Crystal	Symmetry	Theory	Result
CuCo4Nb	F-43m, No. 216	r2SCAN meta-GGA	unscreened Drude plasma frequency ħω_p 3.76 eV; lowest-energy plasmon 13.93 eV; LSPR quality factor −ε′/ε″ (λ = 633 nm) 0.07; solar absorptance αs (opaque) 38 %; visible transmittance T_vis at a film thickness of 10 nm 19 %; average interband ε₂ between 800 and 2500 nm 52
Ca2MgAg4Al3	P-4m2	r2SCAN meta-GGA	unscreened Drude plasma frequency ħω_p 5.74 eV; unscreened plasma energy (minimum over polarisation directions) 5.16 eV; lowest-energy plasmon 9.29 eV; LSPR quality factor −ε′/ε″ (λ = 633 nm) 1.5; solar absorptance αs (opaque) 22 %; visible transmittance T_vis at a film thickness of 10 nm 41 %
GaLa2Si2	Immm, No. 71	r2SCAN meta-GGA	unscreened Drude plasma frequency ħω_p 3.66 eV; unscreened plasma energy (minimum over polarisation directions) 3.01 eV; lowest-energy plasmon 13.18 eV; solar absorptance αs (opaque) 45 %; visible transmittance T_vis at a film thickness of 10 nm 22 %; width of the energy range where the principal components of Re ε differ in sign 0.00 eV
Sn2GaSr2	C2/m, No. 12	r2SCAN meta-GGA	unscreened Drude plasma frequency ħω_p 1.68 eV; unscreened plasma energy (minimum over polarisation directions) 1.37 eV; lowest-energy plasmon 11.74 eV; solar absorptance αs (opaque) 50 %; visible transmittance T_vis at a film thickness of 10 nm 21 %; width of the energy range where the principal components of Re ε differ in sign 0.00 eV
Al2PdNi3Hf2	P-4m2, No. 115	r2SCAN meta-GGA	unscreened Drude plasma frequency ħω_p 4.59 eV; lowest-energy plasmon 15.89 eV; solar absorptance αs (opaque) 46 %; visible transmittance T_vis at a film thickness of 10 nm 37 %; width of the energy range where the principal components of Re ε differ in sign 0.00 eV; average interband ε₂ between 800 and 2500 nm 29
In3AgBa2Ge4	P-4m2, No. 115	r2SCAN meta-GGA	unscreened Drude plasma frequency ħω_p 4.13 eV; unscreened plasma energy (minimum over polarisation directions) 1.45 eV; lowest-energy plasmon 11.38 eV; solar absorptance αs (opaque) 43 %; visible transmittance T_vis at a film thickness of 10 nm 21 %; width of the energy range where the principal components of Re ε differ in sign 0.31 eV
Co12Ca2P7	P-6, No. 174	r2SCAN meta-GGA	unscreened Drude plasma frequency ħω_p 1.40 eV; unscreened plasma energy (minimum over polarisation directions) 0.92 eV; lowest-energy plasmon 20.51 eV; solar absorptance αs (opaque) 45 %; visible transmittance T_vis at a film thickness of 10 nm 23 %; width of the energy range where the principal components of Re ε differ in sign 0.00 eV
SnPd2Sb	Pbcm, No. 57	r2SCAN meta-GGA	unscreened Drude plasma frequency ħω_p 5.66 eV; unscreened plasma energy (minimum over polarisation directions) 5.51 eV; lowest-energy plasmon 14.67 eV; LSPR quality factor −ε′/ε″ (λ = 633 nm) 0.77; solar absorptance αs (opaque) 30 %; visible transmittance T_vis at a film thickness of 10 nm 29 %
Sn9Y2Sr	P4/mmm, No. 123	r2SCAN meta-GGA	unscreened Drude plasma frequency ħω_p 6.29 eV; lowest-energy plasmon 13.51 eV; LSPR quality factor −ε′/ε″ (λ = 633 nm) 1.1; solar absorptance αs (opaque) 22 %; visible transmittance T_vis at a film thickness of 10 nm 18 %; width of the energy range where the principal components of Re ε differ in sign 0.00 eV
GaAgZr2	Fm-3m, No. 225	r2SCAN meta-GGA	unscreened Drude plasma frequency ħω_p 1.61 eV; lowest-energy plasmon 14.03 eV; solar absorptance αs (opaque) 46 %; visible transmittance T_vis at a film thickness of 10 nm 24 %; average interband ε₂ between 800 and 2500 nm 35
RhSnS3	P21/m	r2SCAN+rVV10	unscreened Drude plasma frequency ħω_p 1.80 eV; unscreened plasma energy (minimum over polarisation directions) 1.42 eV; lowest-energy plasmon 19.80 eV; interband transition threshold 0.30 eV; solar absorptance αs (opaque) 57 %; visible transmittance T_vis at a film thickness of 10 nm 33 %
Zr2Zn2GaAl	P-6m2	r2SCAN meta-GGA	unscreened Drude plasma frequency ħω_p 3.97 eV; unscreened plasma energy (minimum over polarisation directions) 2.91 eV; lowest-energy plasmon 15.94 eV; solar absorptance αs (opaque) 49 %; visible transmittance T_vis at a film thickness of 10 nm 27 %; width of the energy range where the principal components of Re ε differ in sign 0.00 eV
Ga6Sn	P4/nbm	r2SCAN meta-GGA	unscreened Drude plasma frequency ħω_p 6.30 eV; unscreened plasma energy (minimum over polarisation directions) 6.18 eV; lowest-energy plasmon 13.73 eV; LSPR quality factor −ε′/ε″ (λ = 633 nm) 1.6; solar absorptance αs (opaque) 14 %; visible transmittance T_vis at a film thickness of 10 nm 8 %
LaAu	Pnma	r2SCAN meta-GGA	unscreened Drude plasma frequency ħω_p 2.79 eV; unscreened plasma energy (minimum over polarisation directions) 2.53 eV; lowest-energy plasmon 11.28 eV; LSPR quality factor −ε′/ε″ (λ = 633 nm) 0.54; solar absorptance αs (opaque) 39 %; visible transmittance T_vis at a film thickness of 10 nm 37 %
In2ZnY3	P4/mmm, No. 123	r2SCAN meta-GGA	unscreened Drude plasma frequency ħω_p 3.21 eV; unscreened plasma energy (minimum over polarisation directions) 2.52 eV; lowest-energy plasmon 12.57 eV; LSPR quality factor −ε′/ε″ (λ = 633 nm) 0.00; solar absorptance αs (opaque) 43 %; visible transmittance T_vis at a film thickness of 10 nm 19 %
Ho5Ir3	P63/mcm	r2SCAN meta-GGA	unscreened Drude plasma frequency ħω_p 2.28 eV; unscreened plasma energy (minimum over polarisation directions) 2.21 eV; lowest-energy plasmon 12.78 eV; LSPR quality factor −ε′/ε″ (λ = 633 nm) 0.17; solar absorptance αs (opaque) 41 %; visible transmittance T_vis at a film thickness of 10 nm 24 %